Calculations on Ba₂NCl in #166 with PET-OMat-S (machine-learned potential) (remark: without LO-TO splitting) yield an ω_max(Γ) of 321 cm⁻¹.